elementary step AlH(CH3)* + * → Al(CH3)* + H* on Al3Ta(110) with Al termination by rev-vdW-DF2 => breaking Al-H bond distance at the TS 2.23 angstrom, modulus of the imaginary harmonic frequency of the transition structure on a rigid slab 138 cm⁻¹, total net Bader charge of the adsorbed species in the TS geometry -0.47 e, zero-point energy correction to the forward activation energy -0.08 eV
bulk solid HfF4 [C2/c], etch reaction HfF4(s) + 3 HBr(g) → HfFBr3(g) + 3 HF(g) by rev-vdW-DF2//r2SCAN+rVV10 (remark: only r2SCAN+rVV10 has a lab check's verdict) => overall reaction energy, normalized per atom removed 2.64 eV
gaseous AlMeBr2, name: dibromo(methyl)aluminium by binary-encounter-Bethe (BEB) theory on Hartree-Fock orbitals with an ωB97M-V threshold (remark: not checked against measurements) => Maxwell-averaged electron ionisation rate coefficient ⟨σv⟩ at T_e = 2 eV 3.2e-16 m³/s, Maxwell-averaged electron ionisation rate coefficient ⟨σv⟩ at T_e = 3 eV 2.9e-15 m³/s, Maxwell-averaged electron ionisation rate coefficient ⟨σv⟩ at T_e = 5 eV 2e-14 m³/s, Maxwell-averaged electron ionisation rate coefficient ⟨σv⟩ at T_e = 10 eV 1e-13 m³/s
amorphous HfO2 with 6.7×10¹⁴ OH/cm², reaction C3H9Si* + H2 → C3H10Si + H* at a full inhibitor layer of (dimethylamino)trimethylsilane (bound by SiMe3(NMe2) + H* → SiC3H9* + C2H7N; 2.5 per nm²), A = 1.19 nm², P = 10 Pa by transition-state theory on HSE06-D3(BJ)//r2SCAN+rVV10 (remark: r2SCAN+rVV10 missed its lab check on layers' densities and losses; one patch of a glass that a learned potential made; with estimated vibrations) => base-10 logarithm of the per-site net rate in s⁻¹ at 150 °C, assuming no competing reactions -25.6, base-10 logarithm of the per-site net rate in s⁻¹ at 250 °C, assuming no competing reactions -20.3, base-10 logarithm of the per-site net rate in s⁻¹ at 350 °C, assuming no competing reactions -16.7, base-10 logarithm of the per-site net rate in s⁻¹ at 450 °C, assuming no competing reactions -14.2
α-cristobalite SiO2(101) with 4.9 single silanols per nm², Cl atom (in ClMoO2; bonded to Mo) of the adsorbed product of the step O-SiMe3* + MoO2Cl2 → O-MoO2Cl* + SiMe3Cl (earlier: SiMe3(NMe2) binds at O-H and loses NMe2 as HNMe2), coverage 0.61 per nm² by PBEsol ΔSCF on r2SCAN+rVV10 geometries (remark: its lab check passed, but had no case like this; the product may have lower forms) => binding energy E_b of the chlorine 2p3/2 level with respect to the vacuum level of the surface without adsorbates (calibrated to one measured line) 205.49 eV
a (111) superlattice of perovskite SrTiO3 and BaZrO3, 3 and 1 cation planes in turn, stress-free by r2SCAN+rVV10 (remark: not checked against measurements) => total energy relative to the perovskite end members (0.75 SrTiO3 + 0.25 BaZrO3) 125.3 meV per formula unit
gas-phase dissociative ionization e⁻ + MgH(OMe) → Mg(OMe)⁺ + H + 2 e⁻ by B2GP-PLYP-D3(BJ)//ωB97X-D3(BJ) (remark: not checked against measurements) => thermochemical threshold at 0 K 10.25 eV
baddeleyite (O2Zr), C incorporated on the O sublattice next to Cl incorporated on the O sublattice (C_O–Cl_O), charge +3, at a 3-fold site of O, C1 symmetry, atom: the defect's C, with 2 O and 5 Zr as neighbours by r²SCAN => on-site force constant along the stiffest axis (all other atoms fixed) 25.2 eV/Å², middle eigenvalue of the on-site force-constant matrix with all other atoms held fixed 14.8 eV/Å², self-force constant along the softest principal axis with the rest of the lattice frozen 13.6 eV/Å²